Calculated properties

compound; symmetry; case; theory; remark; result
Y2Zn4GaAl3; P-4m2; Cd substituting for Ga, 1 in 4; BLYP; -; DOS within ~0.4 eV of E_F 0.279 states/eV per atom
alpha-Mg2C3; -; Mg-site Li, substituted fraction x = 1/16; DD-r²SCANH; -; theoretical energy separation between the highest filled and lowest empty states 0.000 eV
TiNbW2Al12 intermetallic; Pmmm; neutral W vacancy, simulation box of 32 atoms; HSE06; -; DOS within ~0.4 eV of E_F 0.191 states/eV per atom
TiPt4Au4; Cm; -; SevenNet-0 (machine-learned potential); -; "arithmetic mean of the Voigt and Reuss shear moduli 26.10 GPa; Young's modulus (Voigt–Reuss–Hill average) 74.79 GPa; highest Γ-point phonon frequency of the simulation cell 148.4 cm-1; mixing energy relative to TiPt8 and TiAu8 in the I4/mmm structure 8.550 meV atom⁻¹; polycrystalline Poisson's ratio ν (Hill average) 0.432; speed of sound (longitudinal, polycrystalline) 3.486 km s⁻¹"
ordered Sc0.1Ga0.1Al0.8N; C2/m; -; r²SCAN+rVV10; doubtful; m_e* 0.73 mₑ
Si2N2O; Cmc21; Ru substituting for Si, 6.25% Ru; r²SCAN+rVV10; -; theoretical energy separation between the highest filled and lowest empty states 1.467 eV
calcium aluminum selenide (Ca2Al2Se5); P-3m1; Al-site Zn, substituted fraction x = 1/8; PBEsol+D3(BJ); doubtful; "total magnetic moment per cell 0.492 μB; largest single-site spin moment (m_max) 0.075 μB"
Ga2Se2S3; Cm; -; PBEsol; -; V/N 22 Å³/atom
UB2O6; C2/c; two-dimensional (2D) nanosheet, thickness of 2 layers; EV93; -; theoretical direct gap E_g,dir 2.525 eV
zirconium telluride (Zr5Te6); P-3m1; Te-site S (site 3 of 3), substituted fraction x = 1/18; LDA; -; DOS within ~0.4 eV of E_F 0.619 states/eV per atom
LuSn2 intermetallic; -; thin (001)-oriented layer, thickness ~8 Å, Sc replacing the outermost Lu atoms; r²SCAN+SOC; -; theoretical E_gap 0.0 eV
LaPd4Al intermetallic; Cmmm; -; HSE06; -; DOS within ~0.4 eV of E_F 0.281 states/eV per atom
In7P5Sb2; P1; neutral P vacancy (site 4 of 5), 28-atom supercell, elemental reference states; HSE06; doubtful: it includes the strain energy of another functional's geometry; formation energy 2.8 eV
titanium iron cobalt antimonide (Ti2FeCoSb2); I-42d; neutral Sb vacancy, simulation box of 24 atoms; PBEsol+DMFT; -; "long-time d-shell moment in the paramagnet (maximum over sites) 1.308 μB; maximum equal-time d-shell moment 2.096 μB"
WFePt2; I4/mmm; -; EAM (force field); -; min. optical phonon freq. at Γ (imag. as negative) 102.6 cm-1
In2Al4PSb5; P1; -; HSE06; -; "theoretical widest gap in the density of states around E_F 1.037 eV; theoretical energy separation between the highest filled and lowest empty states 1.037 eV"